First-principles data

Q: What does DFT-r2SCAN give for a SiGe(001) slab (space group Pmma, #51) (hydrogen-terminated film, 16.6 Å thick)?
A: The calculated minimum direct band gap is 0.986 eV.

Q: What does DFT-PBEsol give for a neutral interstitial nitrogen atom (N_i) in Mg2YPd5 (space group I4/mmm, #139) (supercell size: 32 atoms, reference: pure elements)?
A: The defect formation enthalpy ΔHf is 0.9 eV.

Task: estimate the DFT-r2SCAN result for a Pb6STe5(10-10) slab (space group P-3m1, #164) (11.7 Å thick film).
Answer: calculated minimum direct band gap 0.663 eV

Q: What does DFT-PBEsol give for the (11-20) surface of MgCd3Se3Te (space group P3m1) (8.7 Å film)?
A: The EA is 4.1 eV.

Task: estimate the DFT-r2SCAN result for a neutral vacant hafnium site (VHf) in HfPd5Cu2 (space group C2/m, #12) (supercell size: 32 atoms, reference: pure elements).
Answer: defect formation enthalpy ΔHf 4.9 eV

Q: What does mBEEF give for HfZr2TiSi8 (space group Amm2, #38)?
A: The mean density of states in a window of roughly ±0.4 eV centred on EF is 0.273 states/eV per atom.

Q: What does DFT-r2SCAN give for In substituting for Al in Ta5AlSi2 (space group Fmmm) (1 in 4)?
A: The mean density of states in a window of roughly ±0.4 eV centred on EF is 0.266 states/eV per atom.

Q: What does DFT-r2SCAN give for KRuO3 (space group R-3m, #166)?
A: The mean density of states in a window of roughly ±0.4 eV centred on EF is 0.367 states/eV per atom.